Computed values

magnesium zinc tin oxide (Mg3ZnSn2O8) (No. 164)
functional: PBEsol
mean atomic volume: 12.0 Å³ per atom

scandium indium aluminum nitride (Sc2InAl2N5) (No. 160)
functional: r2SCAN
mean atomic volume: 10.4 Å³ per atom

TiV2S4Se2 (P-3m1), on the lattice of TiSn2S4Se2
functional: vdW-DF-cx
calculated energy gap: 0.00 eV

magnesium phosphide (MgP4) (No. 14)
functional: HSE06
mean separation ⟨d⟩ between phosphorus and its 2 closest neighbors: 2.179 Å